crystal & method & conduction band offset ΔE$_c$ (positive if lower in the first layer) [eV] & valence band offset ΔE$_v$ (positive if lower in the second layer) [eV] & computed E$_g$(first layer) [eV] & computed E$_g$(second layer) [eV] \\
\hline
Si$_{0.34375}$Ge$_{0.65625}$/Si$_{0.6875}$Ge$_{0.1875}$Sn$_{0.125}$ heterostructure, coherently strained to (110)-oriented Ge & HSE06 + spin-orbit coupling & -0.192 & 0.117 & 0.902 & 0.827 \\